DFT results

Compound & Space group & Theory & Remark & Result \\
\hline
Pb2B5O9I & Pnn2 & r2SCAN meta-GGA & - & energy above the convex hull 4 meV per atom; crystal binding energy relative to isolated atoms 5.98 eV per atom; theoretical density 5.52 g/cm3; SOC-corrected formation energy -2.206 eV per atom \\
Pd4Te & Fdd2 & r2SCAN meta-GGA & metallic, and in good metals electrons carry most of the heat & B/G 6.29; longitudinal wave speed cL 3.86 km s⁻¹; shear sound velocity 1.40 km s⁻¹; average sound velocity 1.59 km s⁻¹; characteristic Debye temperature Θ 185 K; minimum phonon thermal conductivity 0.57 W/m-K \\
SrCo2Al5 & Immm & r2SCAN meta-GGA & - & magnetization M 0.00 μ_B/atom \\
Ca2CrRuO6 & C2/m & r2SCAN+U & - & average Bader volume of Ca 11.4 Å3; average Bader volume of Cr 7.3 Å3; average Bader volume of Ru 9.6 Å3; average Bader volume of O 11.9 Å3 \\
Nd2V2O4(SeO3)4·H2O & C2/c & r2SCAN meta-GGA & - & electron occupation of the 4p subshell per selenium atom 2.1; mean energy of the filled selenium 4p states measured from the valence band edge -4.71 eV; electron occupation of the 2p subshell per oxygen atom 4.8; mean energy of the filled oxygen 2p states measured from the valence band edge -2.58 eV \\
AgInCr4Se8 & F-43m & r2SCAN meta-GGA & - & magnetization M 0.86 μ_B/atom \\
CeY2In3Te6 & C2/m & HSE06 hybrid DFT & - & theoretical band-gap energy 0.33 eV \\
Zr3NiPd3As4 & Pm & r2SCAN meta-GGA & - & mean atomic volume 17.7 Å3/atom \\
RhZnGa & Pmmm & r2SCAN meta-GGA & - & resistivity × MFP, worst axis 15.1 ×10⁻¹⁶ Ω m² \\
La2GdMg3Pt2Au & Amm2 & r2SCAN meta-GGA & - & electron occupation of the 5d subshell per lanthanum atom 2.5; lanthanum 5d band centre (filled states only, Fermi level at zero) -2.25 eV; electron occupation of the 4f subshell per lanthanum atom 0.2; lanthanum 4f band centre (filled states only, Fermi level at zero) -1.96 eV; electron occupation of the 5d subshell per gadolinium atom 2.3; gadolinium 5d band centre (filled states only, Fermi level at zero) -2.28 eV \\
HfZr2Ir2PdAl3 & Amm2 & r2SCAN meta-GGA & - & absorptive part of the interband relative permittivity at 3 eV 14; absorptive part of the interband relative permittivity at 5 eV 10 \\
Y4CoB14 & P4/mnc & r2SCAN meta-GGA & - & ε1 at 633 nm 1.5; imaginary part of the dielectric constant at a wavelength of 633 nm 13 \\
Sr2Ni3F10 & C2/m & r2SCAN+U & - & energy above the convex hull 31 meV per atom; theoretical density 4.85 g/cm3 \\
La2ScIn & I4/mmm & r2SCAN meta-GGA & - & absolute value of eQV_zz/h at the scandium nucleus 4.81 MHz; highest-frequency Sc NQR line 1.03 MHz; In-site Vzz 2.84 ×10²¹ V/m²; asymmetry parameter η of the In EFG tensor 0.00; absolute value of eQV_zz/h at the indium nucleus 52.9 MHz; highest-frequency In NQR line 8.82 MHz \\
Na3Ce2ThSe6 & C2/m & r2SCAN+rVV10 & - & magnetization M 0.00 μ_B/atom \\
Tl2Cd2TeO6 & C2/m & r2SCAN meta-GGA & - & incompressibility 76 GPa \\
YIrGa5 & P4/mmm & r2SCAN meta-GGA & - & DOS at the Fermi level 0.26 per eV per atom \\
Rh2VAl & I4/mmm & r2SCAN meta-GGA & - & mean imaginary part of the interband dielectric function from 800 to 2500 nm 28 \\
RbHgPuTe3 & P2_1/m & r2SCAN+rVV10 & - & ⟨q_Bader⟩(Rb) 0.80 e; ⟨q_Bader⟩(Hg) 0.07 e; ⟨q_Bader⟩(Pu) 1.61 e; ⟨q_Bader⟩(Te) -0.83 e \\
Nb2Ni3B2 & Cmmm & r2SCAN meta-GGA & - & Nb-site Vzz -2.84 ×10²¹ V/m²; asymmetry parameter η of the Nb EFG tensor 0.62; absolute value of eQV_zz/h at the niobium nucleus 22.0 MHz; highest-frequency Nb NQR line 3.55 MHz; B-site Vzz 0.11 ×10²¹ V/m²; asymmetry parameter η of the B EFG tensor 0.59 \\
Sr2OI2 & Ibam & r2SCAN+rVV10 & - & ⟨q_Bader⟩(Sr) 1.56 e; ⟨q_Bader⟩(O) -1.49 e; ⟨q_Bader⟩(I) -0.81 e \\
AgCoAsO4 & I-4 & r2SCAN+U & - & average cobalt spin moment with its induced spin polarisation included 3 μ_B \\
Ag2CuVTe4 & P-42m & r2SCAN+rVV10 & - & ∂Eg/∂p -12.0 meV/GPa; theoretical hydrostatic deformation potential of the gap (dE_g/dlnV) 0.31 eV; bulk modulus 26.0 GPa \\
FrCuPaS3 & Cmcm & r2SCAN+rVV10 & - & mean energy of the filled sulfur 3p states measured from the valence band edge -4.01 eV \\